DFT results

When AgPd2S3 (space group P-3m1) is calculated with DFT (r2SCAN), the lattice vibrational free energy at 50 K is 36 meV/atom, the lattice vibrational free energy at 100 K is 32 meV/atom, the lattice vibrational free energy at 200 K is 14 meV/atom, the lattice vibrational free energy at 298 K is -14 meV/atom, the lattice vibrational free energy at 600 K is -141 meV/atom and the lattice vibrational free energy at 1000 K is -370 meV/atom.
We ran DFT (r2SCAN) on sinoite (disilicon dinitride oxide) and found that its lattice vibrational free energy at 50 K is 113 meV/atom, its lattice vibrational free energy at 100 K is 113 meV/atom, its lattice vibrational free energy at 200 K is 109 meV/atom, its lattice vibrational free energy at 298 K is 101 meV/atom, its lattice vibrational free energy at 600 K is 50 meV/atom and its lattice vibrational free energy at 1000 K is -67 meV/atom.
When orthorhombic BaTb2NiO5 (space group Immm) is calculated with r2SCAN+U, the lattice vibrational free energy at 50 K is 51 meV/atom, the lattice vibrational free energy at 100 K is 49 meV/atom, the lattice vibrational free energy at 200 K is 36 meV/atom, the lattice vibrational free energy at 298 K is 14 meV/atom, the lattice vibrational free energy at 600 K is -92 meV/atom and the lattice vibrational free energy at 1000 K is -289 meV/atom.
We ran DFT (r2SCAN) on Eu7Cl2F12 (space group P-6) and found that its lattice vibrational free energy at 50 K is 35 meV/atom, its lattice vibrational free energy at 100 K is 32 meV/atom, its lattice vibrational free energy at 200 K is 14 meV/atom, its lattice vibrational free energy at 298 K is -13 meV/atom, its lattice vibrational free energy at 600 K is -140 meV/atom and its lattice vibrational free energy at 1000 K is -367 meV/atom.
We ran DFT (r2SCAN) on Ca2Nb2O7 (space group P21) and found that its lattice vibrational free energy at 50 K is 66 meV/atom, its lattice vibrational free energy at 100 K is 64 meV/atom, its lattice vibrational free energy at 200 K is 56 meV/atom, its lattice vibrational free energy at 298 K is 39 meV/atom, its lattice vibrational free energy at 600 K is -47 meV/atom and its lattice vibrational free energy at 1000 K is -217 meV/atom.
We ran DFT (r2SCAN) on Zr2Co (space group I4/mcm) and found that its lattice vibrational free energy at 50 K is 26 meV/atom, its lattice vibrational free energy at 100 K is 22 meV/atom, its lattice vibrational free energy at 200 K is 2 meV/atom, its lattice vibrational free energy at 298 K is -30 meV/atom, its lattice vibrational free energy at 600 K is -171 meV/atom and its lattice vibrational free energy at 1000 K is -418 meV/atom.
We ran r2SCAN+rVV10 on monoclinic AgCdAlTe3 (space group Cm) and found that its lattice vibrational free energy at 50 K is 22 meV/atom, its lattice vibrational free energy at 100 K is 14 meV/atom, its lattice vibrational free energy at 200 K is -15 meV/atom, its lattice vibrational free energy at 298 K is -55 meV/atom, its lattice vibrational free energy at 600 K is -222 meV/atom and its lattice vibrational free energy at 1000 K is -502 meV/atom.
We ran r2SCAN+rVV10 on tetragonal Ag2HgSiTe4 (space group I-42m) and found that its lattice vibrational free energy at 50 K is 20 meV/atom, its lattice vibrational free energy at 100 K is 11 meV/atom, its lattice vibrational free energy at 200 K is -21 meV/atom, its lattice vibrational free energy at 298 K is -64 meV/atom, its lattice vibrational free energy at 600 K is -240 meV/atom and its lattice vibrational free energy at 1000 K is -533 meV/atom.
When olivine-type magnesium thioaluminate is calculated with DFT (r2SCAN), the lattice vibrational free energy at 50 K is 50 meV/atom, the lattice vibrational free energy at 100 K is 48 meV/atom, the lattice vibrational free energy at 200 K is 38 meV/atom, the lattice vibrational free energy at 298 K is 18 meV/atom, the lattice vibrational free energy at 600 K is -81 meV/atom and the lattice vibrational free energy at 1000 K is -270 meV/atom.
When tetragonal Pr2Ti2O5S2 (space group I4/mmm) is calculated with DFT (r2SCAN), the lattice vibrational free energy at 50 K is 56 meV/atom, the lattice vibrational free energy at 100 K is 54 meV/atom, the lattice vibrational free energy at 200 K is 44 meV/atom, the lattice vibrational free energy at 298 K is 25 meV/atom, the lattice vibrational free energy at 600 K is -71 meV/atom and the lattice vibrational free energy at 1000 K is -255 meV/atom.
When orthorhombic Sr2InGaS5 (space group Cmc21) is calculated with DFT (r2SCAN), the lattice vibrational free energy at 50 K is 33 meV/atom, the lattice vibrational free energy at 100 K is 29 meV/atom, the lattice vibrational free energy at 200 K is 10 meV/atom, the lattice vibrational free energy at 298 K is -19 meV/atom, the lattice vibrational free energy at 600 K is -151 meV/atom and the lattice vibrational free energy at 1000 K is -385 meV/atom.
We ran DFT (r2SCAN) on Ca2Pt3O8 (space group R-3m) and found that its lattice vibrational free energy at 50 K is 71 meV/atom, its lattice vibrational free energy at 100 K is 70 meV/atom, its lattice vibrational free energy at 200 K is 62 meV/atom, its lattice vibrational free energy at 298 K is 47 meV/atom, its lattice vibrational free energy at 600 K is -33 meV/atom and its lattice vibrational free energy at 1000 K is -193 meV/atom.
We ran DFT (r2SCAN) on marcasite-type ruthenium diarsenide (space group Pnnm) and found that its lattice vibrational free energy at 50 K is 39 meV/atom, its lattice vibrational free energy at 100 K is 37 meV/atom, its lattice vibrational free energy at 200 K is 24 meV/atom, its lattice vibrational free energy at 298 K is 0.0 meV/atom, its lattice vibrational free energy at 600 K is -113 meV/atom and its lattice vibrational free energy at 1000 K is -323 meV/atom.
We ran r2SCAN+rVV10 on monoclinic CHKN4O (space group P21/c) and found that its lattice vibrational free energy at 50 K is 141 meV/atom, its lattice vibrational free energy at 100 K is 139 meV/atom, its lattice vibrational free energy at 200 K is 130 meV/atom, its lattice vibrational free energy at 298 K is 115 meV/atom, its lattice vibrational free energy at 600 K is 46 meV/atom and its lattice vibrational free energy at 1000 K is -90 meV/atom.
We ran DFT (r2SCAN) on YNiGa4 (space group Cmcm) and found that its lattice vibrational free energy at 50 K is 27 meV/atom, its lattice vibrational free energy at 100 K is 23 meV/atom, its lattice vibrational free energy at 200 K is 2 meV/atom, its lattice vibrational free energy at 298 K is -29 meV/atom, its lattice vibrational free energy at 600 K is -171 meV/atom and its lattice vibrational free energy at 1000 K is -417 meV/atom.
When trigonal Rb2TcF6 (space group P-3m1) is calculated with DFT (r2SCAN), the lattice vibrational free energy at 50 K is 43 meV/atom, the lattice vibrational free energy at 100 K is 39 meV/atom, the lattice vibrational free energy at 200 K is 21 meV/atom, the lattice vibrational free energy at 298 K is -7 meV/atom, the lattice vibrational free energy at 600 K is -132 meV/atom and the lattice vibrational free energy at 1000 K is -356 meV/atom.
We ran DFT (r2SCAN) on cubic Li4Al3Ge3O12Br (space group P-43n) and found that its lattice vibrational free energy at 50 K is 79 meV/atom, its lattice vibrational free energy at 100 K is 78 meV/atom, its lattice vibrational free energy at 200 K is 70 meV/atom, its lattice vibrational free energy at 298 K is 55 meV/atom, its lattice vibrational free energy at 600 K is -23 meV/atom and its lattice vibrational free energy at 1000 K is -180 meV/atom.
When monoclinic Na3Mg2P5O16 (space group P2/c) is calculated with DFT (r2SCAN), the lattice vibrational free energy at 50 K is 91 meV/atom, the lattice vibrational free energy at 100 K is 90 meV/atom, the lattice vibrational free energy at 200 K is 82 meV/atom, the lattice vibrational free energy at 298 K is 68 meV/atom, the lattice vibrational free energy at 600 K is -7 meV/atom and the lattice vibrational free energy at 1000 K is -157 meV/atom.
When kappa-Ga2O3 (space group Pna21) is calculated with DFT (r2SCAN), the lattice vibrational free energy at 50 K is 72 meV/atom, the lattice vibrational free energy at 100 K is 71 meV/atom, the lattice vibrational free energy at 200 K is 63 meV/atom, the lattice vibrational free energy at 298 K is 49 meV/atom, the lattice vibrational free energy at 600 K is -31 meV/atom and the lattice vibrational free energy at 1000 K is -191 meV/atom.
We ran DFT (r2SCAN) on monoclinic BiInO4 (space group P2/c) and found that its lattice vibrational free energy at 50 K is 61 meV/atom, its lattice vibrational free energy at 100 K is 59 meV/atom, its lattice vibrational free energy at 200 K is 49 meV/atom, its lattice vibrational free energy at 298 K is 30 meV/atom, its lattice vibrational free energy at 600 K is -63 meV/atom and its lattice vibrational free energy at 1000 K is -242 meV/atom.
We ran r2SCAN+rVV10 on MgCdTe2 (space group Amm2) and found that its lattice vibrational free energy at 50 K is 22 meV/atom, its lattice vibrational free energy at 100 K is 14 meV/atom, its lattice vibrational free energy at 200 K is -14 meV/atom, its lattice vibrational free energy at 298 K is -53 meV/atom, its lattice vibrational free energy at 600 K is -219 meV/atom and its lattice vibrational free energy at 1000 K is -497 meV/atom.
We ran r2SCAN+rVV10 on cubic Ca4As2Se (space group Fd-3m) and found that its lattice vibrational free energy at 50 K is 28 meV/atom, its lattice vibrational free energy at 100 K is 24 meV/atom, its lattice vibrational free energy at 200 K is 3 meV/atom, its lattice vibrational free energy at 298 K is -29 meV/atom, its lattice vibrational free energy at 600 K is -170 meV/atom and its lattice vibrational free energy at 1000 K is -416 meV/atom.
When alpha-zinc metaphosphate (space group C2/c) is calculated with DFT (r2SCAN), the lattice vibrational free energy at 50 K is 97 meV/atom, the lattice vibrational free energy at 100 K is 95 meV/atom, the lattice vibrational free energy at 200 K is 88 meV/atom, the lattice vibrational free energy at 298 K is 75 meV/atom, the lattice vibrational free energy at 600 K is 5 meV/atom and the lattice vibrational free energy at 1000 K is -140 meV/atom.
We ran DFT (r2SCAN) on triclinic Cu2PdO4 (space group P-1) and found that its lattice vibrational free energy at 50 K is 64 meV/atom, its lattice vibrational free energy at 100 K is 62 meV/atom, its lattice vibrational free energy at 200 K is 54 meV/atom, its lattice vibrational free energy at 298 K is 38 meV/atom, its lattice vibrational free energy at 600 K is -47 meV/atom and its lattice vibrational free energy at 1000 K is -216 meV/atom.